Simulation summary

Task: estimate the PBEsol result for P_{S} in iron indium sulfide (FeIn2S4) (space group No. 141) (1 in 16).
Answer: density of states within about 0.4 eV of the Fermi energy 0.418 states/eV per atom, near-EF spin polarization -60.69 %, net spin magnetic moment per cell 16.62 Bohr magnetons and largest local spin magnetic moment μ_spin 3.115 Bohr magnetons

Task: estimate the r2SCAN result for Sn substituting for As (site 4 of 5) in Al7P2As5 (space group R3m) (1 in 15).
Answer: a-axis lattice constant 3.984 Å, c lattice constant 68.79 Å, mean dopant–neighbour distance over the 4 closest atoms 2.611 Å and ΔV_atom/V_atom 1.404 %